First-principles data

We ran r²SCAN+rVV10 with HSE06 band edges on the Li2Se(110)/PbZrO3(100) heterojunction and found that its valence band offset ΔE_v (positive if lower in PbZrO3) is 0.620 eV and its conduction band offset ΔE_c (positive if lower in PbZrO3) is 0.763 eV.
We ran r2SCAN on monoclinic indium vanadate [C2/m, No. 12] and found that its ΔH_f is -2.26 eV atom⁻¹.
We ran r2SCAN on Ti6AuIn [Pm-3, No. 200] and found that its ΔH_f is -0.28 eV atom⁻¹.
We ran r2SCAN on CoNi7Si8 [P-1, No. 2] and found that its modulus of rigidity is 93 GPa and its elastic modulus is 238 GPa.
We ran r²SCAN+rVV10 with HSE06 band edges on MoSTe on MoTeS (remark: unreliable, as it has next to no gap) and found that its conduction band offset ΔE_c (positive if lower in MoTeS) is 1.13 eV.
We ran r²SCAN+U on La3CuO6 [P2/m, No. 10] and found that its computed energy band gap is 1.10 eV.
When amorphous Ga2O3 on top of 4H-SiC is calculated with dielectric-dependent PBE0 (remark: a learned potential made the glass), the computed electronic band gap of the insulating layer is 4.69 eV.
When the ZrS2(0001)/BaF2(111) heterojunction is calculated with r²SCAN+rVV10 with HSE06 band edges, the valence band offset ΔE_v (positive if lower in BaF2) is 2.19 eV and the conduction band offset ΔE_c (positive if lower in BaF2) is -4.97 eV.
When Ti6Sn2O [P-3m1] is calculated with r2SCAN, the energy liberated by reaction with solid Al is 0.63 eV per Al atom and the relative mass increase Δm/m_0 for the first Al uptake step is 11.6 %.
We ran r²SCAN+rVV10 on hexagonal La(0001)/SrTiO3(100) and found that its shortest nearest-neighbour distance across the interface is 2.28 Å and its interfacial dipole energy is 1.90 eV.
When the (103) surface of ZrTa2C2 [Immm] is calculated with r2SCAN, the work function Φ is 3.87 eV.
We ran r²SCAN+rVV10 with HSE06 band edges on Fm-3m SrF2(110) on Pnma SrHfO3(001) and found that its valence band offset ΔE_v (positive if lower in SrHfO3) is -4.77 eV and its conduction band offset ΔE_c (positive if lower in SrHfO3) is -1.44 eV.